Simulation summary

| Compound | Case | Method | Remark | Result |
|---|---|---|---|---|
| the reaction SiH2Cl2* → SiH2Cl* + Cl* on Co/Si-terminated CoSi(100) precovered with 20.5 Co per nm² | 1.17 nm² cell | r²SCAN+rVV10//rev-vdW-DF2 | not checked against measurements; the energy of spin polarization is rev-vdW-DF2's; it may split as it lands; an adsorbed state may be short-lived; the slab's lower magnetic state isn't used | ΔE_rxn (species adsorbed separately) -2.86 eV |
| gas-phase dissociation Al(C5Me5)Me → Al(C5Me5) + CH3 | - | B2GP-PLYP-D3(BJ)//ωB97X-D3(BJ) | not checked against measurements | bond dissociation energy (BDE) at 0 K 1.04 eV |